{"formula": "P6₃mc phase of ZnO with 1.39% of its zinc atoms replaced by vanadium (5.9×10²⁰ cm⁻³)", "case": "non-SOC calculation, ordered array of neutral impurities, host at its undoped r2SCAN lattice constants", "xc": "DFT-r2SCAN", "remark": "not checked against measurements", "dopant-induced shift ΔE of the lowest-lying sublevel of the majority-spin valence-band edge [eV]": -0.286, "majority-spin spectral weight of the lowest VBM sublevel [%]": 12, "dopant-induced shift ΔE of the second-lowest sublevel of the majority-spin valence-band edge [eV]": 0.009, "spectral weight of the next-to-lowest majority-spin level formed by the splitting of the top of the valence band [%]": 82}
{"formula": "c-SrTiO3:Ta (Pm-3m) with Ta_Ti on 12.5% of Ti sites, 2.1×10²¹ cm⁻³", "case": "non-SOC calculation, ordered array of neutral impurities, host at its undoped r2SCAN lattice constants", "xc": "HSE06 on r2SCAN geometries", "remark": "not checked against measurements; forms that distort the whole host were lower", "dopant-induced shift ΔE of the lowest-lying sublevel of the majority-spin valence-band edge [eV]": -0.323, "majority-spin spectral weight of the lowest VBM sublevel [%]": 27, "dopant-induced shift ΔE of the second-lowest sublevel of the majority-spin valence-band edge [eV]": -0.129, "spectral weight of the next-to-lowest majority-spin level formed by the splitting of the top of the valence band [%]": 73}